fcc Ni, tantalum–vacancy pair moving on the nickel sublattice, path: the lowest for long-range travel by RPBE (remark: this method missed its lab check) -> minimum eigenvalue of ΔPij = Pij(saddle) − ⟨Pij(ground state)⟩, averaged over orientations, P being the elastic dipole tensor (positive for expansion) -2.0 eV, ΔP2 (ΔP1 ≤ ΔP2 ≤ ΔP3), principal values of the saddle-point elastic dipole minus the orientation-averaged ground-state dipole, positive = expansive 1.1 eV, largest principal value of the saddle-point elastic dipole tensor relative to the orientationally averaged ground-state dipole tensor (positive for lattice expansion) 8.1 eV
body-centered cubic Ta, titanium–vacancy pair moving on the tantalum sublattice, path: the lowest for long-range travel by RPBE (remark: a rival form or path lies close; the same calculation in PBEsol missed its lab check) -> minimum eigenvalue of ΔPij = Pij(saddle) − ⟨Pij(ground state)⟩, averaged over orientations, P being the elastic dipole tensor (positive for expansion) -3.2 eV, ΔP2 (ΔP1 ≤ ΔP2 ≤ ΔP3), principal values of the saddle-point elastic dipole minus the orientation-averaged ground-state dipole, positive = expansive 1.1 eV, largest principal value of the saddle-point elastic dipole tensor relative to the orientationally averaged ground-state dipole tensor (positive for lattice expansion) 1.7 eV
anatase TiO2 [I4_1/amd], Ar_i migration, path: the lowest for long-range travel, charge 0 by DFT (PBEsol) (remark: a rival form or path lies close; not checked against measurements) -> minimum eigenvalue of ΔPij = Pij(saddle) − ⟨Pij(ground state)⟩, averaged over orientations, P being the elastic dipole tensor (positive for expansion) -5.3 eV, ΔP2 (ΔP1 ≤ ΔP2 ≤ ΔP3), principal values of the saddle-point elastic dipole minus the orientation-averaged ground-state dipole, positive = expansive 7.9 eV, largest principal value of the saddle-point elastic dipole tensor relative to the orientationally averaged ground-state dipole tensor (positive for lattice expansion) 16.5 eV
zinc-blende GaAs, Be_i migration, path: the lowest for long-range travel, charge +2 by HSE06 hybrid DFT (remark: the same calculation in r2SCAN missed its lab check) -> minimum eigenvalue of ΔPij = Pij(saddle) − ⟨Pij(ground state)⟩, averaged over orientations, P being the elastic dipole tensor (positive for expansion) -1.9 eV, ΔP2 (ΔP1 ≤ ΔP2 ≤ ΔP3), principal values of the saddle-point elastic dipole minus the orientation-averaged ground-state dipole, positive = expansive -1.8 eV, largest principal value of the saddle-point elastic dipole tensor relative to the orientationally averaged ground-state dipole tensor (positive for lattice expansion) 2.7 eV
CaF2 [Fm-3m], Cl_i migration, path: the lowest for long-range travel, charge +1 by HSE06 hybrid DFT (remark: not checked against measurements) -> minimum eigenvalue of ΔPij = Pij(saddle) − ⟨Pij(ground state)⟩, averaged over orientations, P being the elastic dipole tensor (positive for expansion) -4.9 eV, ΔP2 (ΔP1 ≤ ΔP2 ≤ ΔP3), principal values of the saddle-point elastic dipole minus the orientation-averaged ground-state dipole, positive = expansive -0.5 eV, largest principal value of the saddle-point elastic dipole tensor relative to the orientationally averaged ground-state dipole tensor (positive for lattice expansion) 2.2 eV
zinc-blende ZnS [F-43m], As_i migration, path: the lowest for long-range travel, charge -1 by HSE06 hybrid DFT (remark: a rival form or path lies close; not checked against measurements) -> minimum eigenvalue of ΔPij = Pij(saddle) − ⟨Pij(ground state)⟩, averaged over orientations, P being the elastic dipole tensor (positive for expansion) -6.9 eV, ΔP2 (ΔP1 ≤ ΔP2 ≤ ΔP3), principal values of the saddle-point elastic dipole minus the orientation-averaged ground-state dipole, positive = expansive -1.7 eV, largest principal value of the saddle-point elastic dipole tensor relative to the orientationally averaged ground-state dipole tensor (positive for lattice expansion) 2.9 eV
C-type Y2O3, Ti_i migration, path: the lowest for long-range travel, charge +4 by HSE06 hybrid DFT (remark: depends on the cell's size; not checked against measurements) -> minimum eigenvalue of ΔPij = Pij(saddle) − ⟨Pij(ground state)⟩, averaged over orientations, P being the elastic dipole tensor (positive for expansion) -14.7 eV, ΔP2 (ΔP1 ≤ ΔP2 ≤ ΔP3), principal values of the saddle-point elastic dipole minus the orientation-averaged ground-state dipole, positive = expansive -0.5 eV, largest principal value of the saddle-point elastic dipole tensor relative to the orientationally averaged ground-state dipole tensor (positive for lattice expansion) 12.3 eV
alpha-quartz GeO2, Mo_i migration, path: the lowest for long-range travel along one line, charge +2 by r2SCAN meta-GGA (remark: a rival form or path lies close; the supercell may bias an open shell's anisotropy; not checked against measurements) -> minimum eigenvalue of ΔPij = Pij(saddle) − ⟨Pij(ground state)⟩, averaged over orientations, P being the elastic dipole tensor (positive for expansion) -6.1 eV, ΔP2 (ΔP1 ≤ ΔP2 ≤ ΔP3), principal values of the saddle-point elastic dipole minus the orientation-averaged ground-state dipole, positive = expansive -1.3 eV, largest principal value of the saddle-point elastic dipole tensor relative to the orientationally averaged ground-state dipole tensor (positive for lattice expansion) 4.5 eV
zircon-type ZrSiO4, Ge_i migration, path: the lowest for long-range travel along one line, charge +4 by DFT (PBEsol) (remark: depends on the cell's size; a rival form or path lies close; not checked against measurements) -> minimum eigenvalue of ΔPij = Pij(saddle) − ⟨Pij(ground state)⟩, averaged over orientations, P being the elastic dipole tensor (positive for expansion) -9.7 eV, ΔP2 (ΔP1 ≤ ΔP2 ≤ ΔP3), principal values of the saddle-point elastic dipole minus the orientation-averaged ground-state dipole, positive = expansive -7.3 eV, largest principal value of the saddle-point elastic dipole tensor relative to the orientationally averaged ground-state dipole tensor (positive for lattice expansion) 4.7 eV